Calculated properties

Ag3AsSe4 [P-43m] by r2SCAN+rVV10 -> average Bader charge of Ag 0.34 e, average Bader charge of As 0.66 e, average Bader charge of Se -0.42 e
Rh7Er4Sb6 [Im-3m] by r2SCAN -> σ_abs/V for a small spherical nanoparticle in water at λ = 400–700 nm 16 μm²/μm³, σ_abs/V for a small spherical nanoparticle in water at λ = 700–1350 nm 4.9 μm²/μm³
BaSr2Ag2 [P21/m] by r2SCAN -> real relative permittivity (n² − k²) at 633 nm -7.7, imaginary permittivity ε″ at 633 nm 9.3
Mn8Mo3Hf [P3m1] by r2SCAN -> plasma frequency 1.13 eV, root-mean-square Fermi velocity 1.02 ×10⁵ m/s, λ × ρ0 43.4 ×10⁻¹⁶ Ω m², minimum unscreened plasma frequency 1.04 eV, ħω_p (max) 1.29 eV, product of bulk resistivity and mean free path (ρ0λ) along the optimal axis 34.4 ×10⁻¹⁶ Ω m²
IrSnAuSe3 [Cmcm] by r2SCAN -> bare intraband plasma frequency ħω_p 1.66 eV, lowest principal unscreened plasma frequency 1.48 eV, lowest plasmon energy 18.34 eV, opaque-surface solar absorptance α_sol 57 %, luminous transmittance T_lum for a 10 nm thin film 28 %, spectral extent of optical hyperbolicity 0.00 eV
La8P3OS4 [R-3m] by r2SCAN+rVV10 -> oxygen 2p occupation number per atom 4.9, DOS-weighted average of E − EF over occupied O 2p states -4.40 eV, sulfur 3p occupation number per atom 4.5, DOS-weighted average of E − EF over occupied S 3p states -4.44 eV
C4H10CuN12 [P21/c] by r2SCAN+rVV10 -> hydrogen 1s occupation number per atom 0.6, normalized first moment of the occupied H 1s projected density of states about the VBM -6.14 eV
EuAl4 [I4/mmm] by r2SCAN -> 5d-projected local density of states at the Fermi level per eV per europium atom 0.30, 4f-projected local density of states at the Fermi level per eV per europium atom 0.26, 3p-projected local density of states at the Fermi level per eV per aluminum atom 0.17
UPbO4 [Pbcm] by r2SCAN -> formation energy per atom -2.67 eV/atom
AgAu3Sn [Cmcm] by r2SCAN -> real relative permittivity (n² − k²) at 633 nm -17, imaginary permittivity ε″ at 633 nm 20
CaH4P2O8 [P-1] by r2SCAN -> energy above the convex hull 63 meV per atom, atomization energy per atom 4.74 eV/atom, density 2.39 g cm⁻³; vs measured: density 2.546 g/cm³ (anhydrous)
GdBa2SbO6 [R-3] by r2SCAN -> energy above the convex hull 0.0 meV per atom, atomization energy per atom 5.67 eV/atom, density 7.05 g cm⁻³, formation enthalpy with spin-orbit coupling -2.901 eV/atom; vs measured: GdBa2SbO6 (Fm-3m): density 7.054 g/cm³
C2H10N2O6P2Zn2 [P21/c] by r2SCAN -> r2SCAN gap without SOC 5.85 eV
In4Pd2Tb5 [Pbam] by r2SCAN -> avg. Bader vol. (Tb) 19.0 Å³, avg. Bader vol. (Pd) 25.0 Å³, avg. Bader vol. (In) 30.8 Å³
NbTaCu3O8 [P1] by r2SCAN+U -> average Bader charge of Cu 1.26 e, average Bader charge of Ta 2.98 e, average Bader charge of Nb 2.84 e, average Bader charge of O -1.20 e
CoTaHf [Fmmm] by r2SCAN -> imaginary part of the interband dielectric function at 0.5 eV 101, imaginary part of the interband dielectric function at 0.75 eV 66, imaginary part of the interband dielectric function at 1 eV 53, imaginary part of the interband dielectric function at 1.25 eV 41, imaginary part of the interband dielectric function at 1.5 eV 36, imaginary part of the interband dielectric function at 2 eV 25
CaRh2Al2 [P4/mbm] by r2SCAN -> plasma frequency 4.50 eV, root-mean-square Fermi velocity 6.90 ×10⁵ m/s, λ × ρ0 17.3 ×10⁻¹⁶ Ω m², minimum unscreened plasma frequency 4.45 eV, ħω_p (max) 4.60 eV, product of bulk resistivity and mean free path (ρ0λ) along the optimal axis 15.6 ×10⁻¹⁶ Ω m²
Ga3AgBa2 [Fmmm] by r2SCAN -> avg. Bader vol. (Ba) 29.7 Å³, avg. Bader vol. (Ag) 30.1 Å³, avg. Bader vol. (Ga) 28.7 Å³
CoRuS4 [P21/c] by r2SCAN -> volume 14.6 Å^3/atom
UPr2Se5 [Pnma] by r2SCAN+rVV10 -> max. spin moment in a sphere (excl. 4f moments) 1.95 μB, average spin splitting in the highest 1 eV of occupied states 0.009 eV, mean spin splitting ⟨ΔEs⟩ of the empty bands (lowest 1 eV) 0.006 eV, energy by which the best altermagnetic configuration is favored over the best non-altermagnetic one 0.3 meV per magnetic atom
AgZn7Al12 [R-3] by r2SCAN -> nearest-neighbour bond length d(Zn–Al) 2.64 Å, nearest-neighbour bond length d(Ag–Zn) 2.66 Å
Ra2H2Po [I4/mmm] by r2SCAN+rVV10 -> nearest-neighbour bond length d(Ra–H) 2.75 Å, nearest-neighbour bond length d(Ra–Po) 3.83 Å
NpNa2Cs3Cl9 [P-3m1] by r2SCAN+rVV10 -> absolute value of the spin moment μS at the Np site (SOC included) 2.71 μB, net spin moment μS from a spin-orbit calculation 2.87 μB per formula unit
Ac4Cu3GaO12 [Im-3m] by r2SCAN -> copper 3d occupation number per atom 8.9, DOS-weighted average of E − EF over occupied Cu 3d states -3.61 eV, gallium 4s occupation number per atom 0.4, DOS-weighted average of E − EF over occupied Ga 4s states -6.55 eV, gallium 4p occupation number per atom 0.6, DOS-weighted average of E − EF over occupied Ga 4p states -4.47 eV
CuNi3 [Imm2] by r2SCAN -> volume 10.7 Å^3/atom
Bi3Ag25O18 [P-3] by r2SCAN shifted to the HSE06 gap -> n∞ 2.74, high-frequency relative permittivity 7.50, RI at 589 nm 2.68, long-wavelength birefringence 0.141, 589 nm birefringence 0.236, photon energy at which the direct absorption coefficient reaches 1 μm⁻¹ 1.22 eV
Ti3RhTe6 [R-3] by r2SCAN -> volume 24.5 Å^3/atom
Al7AgCa2 [P4mm] by r2SCAN -> EFG tensor eigenvalue Vzz for Ag -6.78 ×10²¹ V/m², electric field gradient asymmetry η at the silver nucleus 0.00
CaPdSb2 [Cmcm] by r2SCAN+rVV10 -> formation energy per atom -0.69 eV/atom
VMnAs [Pnma] by r2SCAN -> ρλ product along the least favorable axis 92.7 ×10⁻¹⁶ Ω m², spin polarization of the current -48 %
BiMg2N [R-3m] by r2SCAN -> shear elastic modulus 38.2 GPa, elastic modulus (E) 98.1 GPa, Poisson coefficient 0.28, density 6.41 g cm⁻³, bulk modulus 73.1 GPa, A^U 4.9
Ti2MoSn [Cmcm] by r2SCAN -> stiffness matrix element C44 59.4 GPa, stiffness matrix element C55 88.2 GPa, stiffness matrix element C66 90.6 GPa